Computed values

bare tetragonal SrTiO3(001), SrO-ended, ordered monolayer of the sulfonic acid C6H6O3S (R-SO3H → RSO3* + H*, R = phenyl, H* on a surface anion), 2.2 molecules per nm², 2 per cell; rev-vdW-DF2 (remark: this kind of calculation missed its lab check; such tilts were far too large); mean polar angle of the tail axes w.r.t. the surface normal: 45 deg
bare CoSi2(111), ending in a Si-Co-Si trilayer, ordered monolayer of the carboxylic acid C5H10O2 (R-COOH → RCOO* + ½ H2, R = butyl), coverage 3.28 molecules nm⁻², 2 per surface cell; rev-vdW-DF2 (remark: this kind of calculation missed its lab check; such tilts were far too large); mean polar angle of the tail axes w.r.t. the surface normal: 64.5 deg
bare hexagonal La2O3(0001), ordered monolayer of the amine C6H7N (R-NH2 → RNH2*, R = phenyl), 4.99 molecules per nm², 2 per cell; rev-vdW-DF2 (remark: this kind of calculation missed its lab check; such tilts were far too large); mean polar angle of the tail axes w.r.t. the surface normal: 30.5 deg
clean wurtzite ZnO(10-10), ordered monolayer of the carboxylic acid C12H25NO2 (R-COOH → RCOO* + H*, R = 11-aminoundecyl, H* on a surface anion), coverage 3.98 molecules nm⁻², 2 per surface cell; rev-vdW-DF2 (remark: this kind of calculation missed its lab check; such tilts were far too large); mean polar angle of the tail axes w.r.t. the surface normal: 48 deg
unmodified gold (111), ordered monolayer of the carboxylic acid C13H23F3O2 (R-COOH → RCOO* + ½ H2, R = 12,12,12-trifluorododecyl), coverage 3.92 molecules nm⁻², 2 per surface cell; rev-vdW-DF2 (remark: this kind of calculation missed its lab check; such tilts were far too large; without the herringbone reconstruction); mean polar angle of the tail axes w.r.t. the surface normal: 44 deg